Computed values

In2Al5GaTeSe3S4 in Cm was studied in rVV10, where its energy of mixing from In2Al5GaTe4S4 and In2Al5GaSe4S4 in the Cm structure equals 0.590 meV/atom.